ordered PbSe₀.₅Te₀.₅ (Cm) was studied in GGA-PBE (remark: doubtful: it includes the strain energy of another functional's geometry), where its formation energy equals -0.46 eV per atom.
Within SCAN, Co₂NiPtSi₈ (R3m) (remark: doubtful: it includes the strain energy of another functional's geometry) is found to have a formation energy of -0.45 eV per atom.